With PBE0-D3(BJ)//ωB97X-D3(BJ), we obtain for the H-loss channel forming SiF⁻ in DEA to gaseous SiHF (remark: not checked against measurements) a thermochemical threshold energy at 0 K of 2.03 eV. Calculations on the gas-phase EI fragmentation pathway POF + e⁻ → PF + O⁺ + 2e⁻ with ωB97M-V//ωB97X-D3(BJ) (remark: not checked against measurements; unsure, as CCSD(T) disagrees) yield a thermochemical threshold energy at 0 K of 20.94 eV. Calculations on the gas-phase dissociative electron attachment e⁻ + TiCl3(OSiMe3) → TiCl2(OSiMe3) + Cl⁻ with r2SCAN-D4//ωB97X-D3(BJ) (remark: not checked against measurements) yield a thermochemical threshold energy at 0 K of 0.72 eV. With PBE0-D3(BJ)//ωB97X-D3(BJ), we obtain for the Cl-loss channel forming RuClBr2⁻ in DEA to gaseous RuCl2Br2 (remark: not checked against measurements) a thermochemical threshold energy at 0 K of -1.14 eV. With ωB97M-V//ωB97X-D3(BJ), we obtain for S-atom loss on electron ionization of gaseous WO2S (products: WO2⁺ + S + 2 e⁻) (remark: not checked against measurements) a thermochemical threshold energy at 0 K of 13.14 eV. With ωB97M-V//ωB97X-D3(BJ), we obtain for the gas-phase dissociative electron attachment e⁻ + Ag(Me-amd) → Ag⁻ + Me-amd (Me-amd: N,N'-dimethylacetamidinato) (remark: not checked against measurements) a thermochemical threshold energy at 0 K of 0.93 eV. Calculations on the gas-phase dissociative ionization e⁻ + PCl2(NHMe) → PCl(NHMe)⁺ + Cl + 2 e⁻ with CCSD(T)//ωB97X-D3(BJ) (remark: not checked against measurements) yield a thermochemical threshold energy at 0 K of 10.32 eV. With r2SCAN-D4//ωB97X-D3(BJ), we obtain for the gas-phase dissociative electron attachment e⁻ + AuH → Au + H⁻ (remark: not checked against measurements) a thermochemical threshold energy at 0 K of 2.55 eV. With B2GP-PLYP-D3(BJ)//ωB97X-D3(BJ), we obtain for the reaction CuHCl(g) + e⁻ → CuH⁺(g) + Cl⁻(g) + e⁻ (remark: not checked against measurements) a thermochemical threshold energy at 0 K of 8.37 eV. Calculations on the gas-phase dissociative electron attachment e⁻ + SiF3(Me-amd) → SiF2(Me-amd)⁻ (rearranged) + F (Me-amd: N,N'-dimethylacetamidinato) with B2GP-PLYP-D3(BJ)//ωB97X-D3(BJ) (remark: not checked against measurements) yield a thermochemical threshold energy at 0 K of 5.27 eV. With PBE0-D3(BJ)//ωB97X-D3(BJ), we obtain for the gas-phase dissociative electron attachment e⁻ + Hdmap → dmap + H⁻ (parent molecule: 1-dimethylamino-2-propanol, dmap: 1-dimethylamino-2-propoxyl radical) (remark: not checked against measurements) a thermochemical threshold energy at 0 K of 3.62 eV. Calculations on the gas-phase dissociative ionization e⁻ + ZrCl3(NCO) → ZrCl3⁺ + NCO + 2 e⁻ with PBE0-D3(BJ)//ωB97X-D3(BJ) (remark: not checked against measurements) yield a thermochemical threshold energy at 0 K of 12.81 eV. With r2SCAN-D4//ωB97X-D3(BJ), we obtain for the gas-phase dissociative ionization e⁻ + MoO2Cl2(NHMe2) → MoO2Cl2⁺ + HNMe2 + 2 e⁻ (remark: not checked against measurements) a thermochemical threshold energy at 0 K of 12.29 eV. Calculations on the reaction IrHCl(g) + e⁻ → IrCl⁺(g) + H⁻(g) + e⁻ with r2SCAN-D4//ωB97X-D3(BJ) (remark: not checked against measurements) yield a thermochemical threshold energy at 0 K of 11.27 eV. Calculations on the gas-phase dissociative electron attachment e⁻ + SiHMe(OEt)2 → SiH(OEt)2 + CH3⁻ with PBE0-D3(BJ)//ωB97X-D3(BJ) (remark: not checked against measurements) yield a thermochemical threshold energy at 0 K of 3.96 eV. With r2SCAN-D4//ωB97X-D3(BJ), we obtain for the gas-phase ion-pair formation e⁻ + InMe2(hfac) → InMe2⁺ + hfac⁻ + e⁻ (hfac: hexafluoroacetylacetonato) (remark: not checked against measurements) a thermochemical threshold energy at 0 K of 6.25 eV.